Computed values

When monoclinic TlHfS2Cl [P21/m] (uniaxial strain ε = +1.5% along [010]) is calculated with DFT (PBEsol) (remark: doubtful), the average electronic part of the relative permittivity is 7.025 and the isotropically averaged refractive index n(λ → ∞) is 2.650.
When trigonal ordered Cd0.25Zn0.75S0.75Te0.25 [P3m1] is calculated with PET-OMAD-S+D3(BJ) (machine-learned potential) (remark: without LO-TO splitting), the highest-frequency Γ mode without LO–TO splitting is 337 1/cm.